DFT results

Gd-substituted wurtzite AlN (33.3% cation-site substitution), (0001) film, equibiaxial strain 0%, one SQS realization, cell contents Al32Gd16N48 by r2SCAN+rVV10 (remark: not checked against measurements) → ε_⊥^S (static, E ⊥ c) 10.85, static dielectric constant parallel to c at constant strain, ε_∥^S 13.77
In-substituted wurtzite AlN (33.3% cation-site substitution), (0001) film, equibiaxial strain -1%, one SQS realization, cell contents Al32In16N48 by DFT-PBEsol (remark: not checked against measurements) → ε_⊥^S (static, E ⊥ c) 9.50, static dielectric constant parallel to c at constant strain, ε_∥^S 10.92
wurtzite ZnO with Be on 8.33% of the cation sites, (0001) film at +2% biaxial strain, one quasi-random Zn44Be4O48 cell by r2SCAN+rVV10 (remark: not checked against measurements) → ε_⊥^S (static, E ⊥ c) 9.06, static dielectric constant parallel to c at constant strain, ε_∥^S 9.98
wurtzite-type AlN with calcium substituted on 16.7% and germanium on 16.7% of the cation sites, no applied stress, one SQS realization with cell contents Al32Ca8Ge8N48 by DFT (LDA) → ε_⊥^S (static, E ⊥ c) 9.57, static dielectric constant parallel to c at constant strain, ε_∥^S 10.88
B-substituted wurtzite AlN (12.5% cation-site substitution), no applied stress, one SQS realization with cell contents Al42B6N48 by r2SCAN+rVV10 → ε_⊥^S (static, E ⊥ c) 8.45, static dielectric constant parallel to c at constant strain, ε_∥^S 9.81
wurtzite Al0.75Sc0.25N with Ca on 6.25% of the cation sites and compensating vacancies on 2.08% of the N sites, stress-free, one quasi-random Al33Sc12Ca3N47 cell by DFT-HSE06 → ε_⊥^S (static, E ⊥ c) 9.50, static dielectric constant parallel to c at constant strain, ε_∥^S 14.38
wurtzite AlN with Gd on 25% of the cation sites, stress-free, one quasi-random Al36Gd12N48 cell by DFT-HSE06 → ε_⊥^S (static, E ⊥ c) 10.03, static dielectric constant parallel to c at constant strain, ε_∥^S 12.51
wurtzite-type ZnO with lithium substituted on 8.33% and indium on 8.33% of the cation sites, no applied stress, one SQS realization with cell contents Zn40Li4In4O48 by DFT-r2SCAN (remark: not checked against measurements) → ε_⊥^S (static, E ⊥ c) 9.23, static dielectric constant parallel to c at constant strain, ε_∥^S 11.03